DFT results

orthorhombic ordered Mg2.5Zn0.5Al in Cmcm by r2SCAN => resistivity times mean free path along worst axis 15.4 ×10⁻¹⁶ Ω m²
orthorhombic YMn2Si3 in Cmcm by r2SCAN => plasma frequency 2.04 eV, rms Fermi velocity 2.74 ×10⁵ m/s, resistivity times mean free path 35.4 ×10⁻¹⁶ Ω m², lowest plasma frequency 1.89 eV, highest plasma frequency 2.23 eV, resistivity times mean free path along best axis 29.2 ×10⁻¹⁶ Ω m²
orthorhombic Sc2Cu in Pnma by r2SCAN => elastic constant (C44) 49.7 GPa, elastic constant (C55) 14.4 GPa, elastic constant (C66) 50.9 GPa
tetragonal Fe7Ir in P4/mmm by r2SCAN => density 9.91 g/cm³
monoclinic La3IrPd in C2/m by r2SCAN => field gradient Vzz (Pd) 6.57 ×10²¹ V/m², field gradient's asymmetry (Pd) 0.91, quadrupole coupling size (Pd) 105 MHz, highest NQR line (Pd) 28.1 MHz
tetragonal Sr2Pd3AuSb4 in P-4m2 by r2SCAN => plasma frequency 3.98 eV, rms Fermi velocity 6.61 ×10⁵ m/s, resistivity times mean free path 21.5 ×10⁻¹⁶ Ω m², lowest plasma frequency 3.23 eV, highest plasma frequency 4.31 eV, resistivity times mean free path along best axis 18.3 ×10⁻¹⁶ Ω m²
rhombohedral SrPd2Pt in R-3m by r2SCAN => plasma frequency 2.59 eV, rms Fermi velocity 2.63 ×10⁵ m/s, resistivity times mean free path 23.1 ×10⁻¹⁶ Ω m², lowest plasma frequency 2.39 eV, highest plasma frequency 2.68 eV, resistivity times mean free path along best axis 22.0 ×10⁻¹⁶ Ω m²
NiAg3Au12 in P4/mmm by r2SCAN => states at the Fermi level per eV per atom of its element (Ni 3d) 1.06, states at the Fermi level per eV per atom of its element (Ag 4d) 0.038, states at the Fermi level per eV per atom of its element (Au 5d) 0.090